Simulation summary

amorphous In-Ga mixed oxide with a molar In-to-Ga ratio of 2:1, O atom (neighbours Ga at 1.92 Å (which has 4 O), Ga at 1.93 Å (6 O), In at 2.23 Å (4 O), In at 2.62 Å (7 O); 2.34 Å from the defect) at an O vacancy (charge 0; the missing O was bonded to 2 In and 1 Ga; nearest metals In at 1.5 Å, In at 1.8 Å, Ga at 1.9 Å, Ga at 3.5 Å and In at 3.6 Å), 1 eV smearing, energy calibration from the experimental ZnO peak position; r2SCAN with half a core hole (remark: such values missed their lab check; a learned potential made the glass); O K-edge absorption onset at a cross section of 0.25 Mb 531.62 eV; spectral centroid Ec of the oxygen K-edge absorption in the range 528 to 548 eV 538.85 eV; X-ray absorption peak energy Ep (O K edge, 1st of 3 peaks) 534.2 eV; O K-edge XAS peak position (peak 2 of 3) 538.7 eV; position of the 3rd of 3 oxygen K-edge X-ray absorption peaks 544.3 eV
amorphous Ga-Zn oxide (Ga:Zn = 5:1), O atom (neighbours Ga at 1.80 Å (which has 4 O), Ga at 1.86 Å (6 O), Ga at 2.33 Å (5 O); 3.69 Å from the defect) at an O vacancy (charge 0; the missing O was bonded to 3 Ga; nearest metals Ga at 1.3 Å, Ga at 1.4 Å, Ga at 3.0 Å, Ga at 3.2 Å and Ga at 3.5 Å), 1 eV broadening, energy scale calibrated to ZnO's measured peak; r2SCAN with a full core hole (remark: such values missed their lab check; a learned potential made the glass; includes a lasting rearrangement of the glass); O K-edge absorption onset at a cross section of 0.25 Mb 531.99 eV; spectral centroid Ec of the oxygen K-edge absorption in the range 528 to 548 eV 538.96 eV; X-ray absorption peak energy Ep (O K edge, 1st of 2 peaks) 534.2 eV; O K-edge XAS peak position (peak 2 of 2) 541.6 eV